First-principles data

* CuAu-type In₀.₅Ga₀.₅As: r2SCAN+rVV10 with independent particles and HSE06's gap, where absorption reaches 1 per μm photon energy at which the absorption coefficient reaches 1 μm⁻¹ 0.81 eV
* NaCa₃RuO₆ (R3̄c, #167), gap: HSE06, wavelength: 193, thickness: 500: r2SCAN with independent particles and HSE06's gap, where absorption reaches 1 per μm (remark: by direct transitions alone, 0.03 eV above the indirect gap) photon energy at which the absorption coefficient reaches 1 μm⁻¹ 2.86 eV
* Ga₄V₂O₉ (C2/m, #12), gap: own, wavelength: 589, thickness: 30: r2SCAN+U with independent particles and r2SCAN+U's gap, where absorption reaches 1 per μm photon energy at which the absorption coefficient reaches 1 μm⁻¹ 1.80 eV
* ordered AlAs₀.₅P₀.₅ (P4̄m2, #115): r2SCAN with independent particles and HSE06's gap, where absorption reaches 1 per μm (remark: by direct transitions alone, 1.78 eV above the indirect gap) photon energy at which the absorption coefficient reaches 1 μm⁻¹ 3.67 eV
* Li₂BeSiS₄ (I4̄, #82): r2SCAN+rVV10 with independent particles and HSE06's gap, where absorption reaches 1 per μm (remark: 0.82 eV above the gap) photon energy at which the absorption coefficient reaches 1 μm⁻¹ 5.01 eV
* CaAg2SiSe4 (I222), gap: own, wavelength: 589, thickness: 500: r2SCAN with independent particles and r2SCANh's gap, where absorption reaches 1 per μm (remark: by direct transitions alone, 1.52 eV above the indirect gap) photon energy at which the absorption coefficient reaches 1 μm⁻¹ 2.54 eV
* Ba₃IrO₆ (C2/m, #12): an independent-particle absorption spectrum (r2SCAN, shifted to HSE06's gap) (remark: by direct transitions alone, 0.38 eV above the indirect gap) photon energy at which the absorption coefficient reaches 1 μm⁻¹ 2.33 eV
* CaTi2SnO6 (Pmn21), gap: G0W0, wavelength: 633, thickness: 500: r2SCAN with independent particles and G0W0's gap, where absorption reaches 1 per μm (remark: 0.54 eV above the gap) photon energy at which the absorption coefficient reaches 1 μm⁻¹ 3.21 eV